Calculated properties

According to GFN1-xTB (tight binding), SiGe [No. 156] (at 3 GPa) has a volume per atom of 22 Å³/atom.